With r²SCAN, we obtain for Rb₂SiF₆ [Fm-3m] an average volume per atom of 16.5 Å³ per atom.
With r²SCAN, we obtain for NaTl₂YCl₆ [I4/m] an average volume per atom of 28.7 Å³ per atom.